compound; system; method; remark; contribution of the assigned motion to the band [%]
pristine Si(001)(2×1); "band of the Si-Si stretch of SiH2 bonded to two Si (mixed with the motion of the slab's own bonds; the lower in wavenumber of 2 such; one mode per cell) at the reacting site after the step SiH2(g) → SiH2* (at the two atoms of one dimer (bare Si and bare Si)), simulation cell of 2.4 nm²"; r2SCAN+rVV10; "the product may have lower forms; less sure, as it couples to atoms that were held"; 66
alpha-cristobalite SiO₂ (101) surface carrying 4.9 × 10¹⁴ single silanols/cm²; "band of the bend of OH bonded to Si (mixed with the Si-O stretch of OH bonded to Si; the lower in wavenumber of 2 such; one mode per cell) at the reacting site before the step O-H* + HfCl4 → O-HfCl3* + HCl, simulation cell of 1.6 nm²"; r2SCAN+rVV10; -; 71